Q: What does r2SCAN on r2SCAN+rVV10 geometries give for a substrate-free HfO<sub>2</sub> film with a thickness of 8 cation layers, cut parallel to the (011) plane of the polar Pca21 crystal ([001] polar axis, 1 N per 37 Å² cell replacing O on the positive side, each paired with one H⁺ added to the negative side) (remark: not checked against measurements; the bare film is only metastable)?
A: The energy change from the bare film (per pair of charges put on the faces, taking up NH3 and giving off H2O, negative if favorable) is 0.376 eV.

Task: estimate the one-shot HSE06 on r2SCAN+rVV10 orbitals and geometries result for a free-standing (101) film of 8 cation layers cut from polar orthorhombic (Pca21) Hf0.5Zr0.5O2 (polar axis c, Hf and Zr in alternate planes, with 1 × (O²⁻ added on the positive face and O²⁻ taken off on the negative face) per 37 Å² cell) (remark: not checked against measurements; includes the effect of the field from its faces' net charge; the bare film is only metastable; it may have no barrier to the lower form; only metastable).
Answer: energy change from the bare film (per pair of charges put on the faces, negative if favorable) 0.860 eV

Task: estimate the LDA on r2SCAN+rVV10 geometries result for a free-standing (110) film of 6 cation layers cut from tetragonal (P42/nmc) ZrO2 (indexed on a 3.6 × 3.6 × 5.2 Å cell, with 2 × (O added as a peroxide) on each face per 26 Å² cell) (remark: not checked against measurements; the bare film is only metastable; it may have no barrier to the lower form; only metastable).
Answer: energy change from the bare film (per O added as a peroxide, taking up O2, negative if favorable) -0.522 eV